{"compound": "Au₃NbTa", "space_group": "Cmcm", "method": "DFT-r2SCAN", "ΔEf [eV per atom]": -0.11}